Task: estimate the DFT (r2SCAN) result for an In atom (bonded to 6 O; 2.88 Å from the defect) at interstitial H (charge -1; as a hydroxyl; nearest metals Ga at 2.4 Å, Zn at 2.8 Å, In at 2.9 Å, Ga at 3.0 Å and Ga at 3.2 Å) in low-density amorphous InGaZnO₄ (5.24 g/cm³) (remark: not checked against measurements; a learned potential made the glass; it may ionize in a larger cell; metals trap two of the electrons, and in HSE06 such forms are almost never as stable as charge +1; includes a lasting rearrangement of the glass; without the cell's charged background, about 0.2 eV higher per unit of positive charge; with the core hole its sign may differ).
Answer: initial-state In 1s core-level shift (CLS) from the mean In binding energy in the defect-free film -0.25 eV and defect-induced initial-state shift in the In 1s binding energy of the same atom -0.03 eV

Task: estimate the DFT (r2SCAN) result for an In atom (bonded to 6 O; 3.84 Å from the defect) at an O vacancy holding one H (charge +1; as H on metal; the missing O was bonded to 3 In and 1 Zn; nearest metals In at 2.0 Å, In at 2.4 Å, In at 2.5 Å, Zn at 2.9 Å and In at 3.4 Å) in a-InGaZnO (In:Ga:Zn = 5:1:3) (remark: not checked against measurements; a learned potential made the glass; the structure isn't a minimum in HSE06; without the cell's charged background, about 0.2 eV higher per unit of positive charge; with the core hole its sign may differ).
Answer: initial-state In 1s core-level shift (CLS) from the mean In binding energy in the defect-free film -0.29 eV and defect-induced initial-state shift in the In 1s binding energy of the same atom -0.08 eV